GGA-PBE gives sodium lithium carbonate (NaLiCO$_3$) [No. 12] (remark: doubtful: the cell and its end members may not have kept one structure) an energy of mixing ΔE$_{mix}$ (reference states: Na$_2$CO$_3$ and Li$_2$CO$_3$, both in space group C2/m) of 50.03 meV atom⁻¹.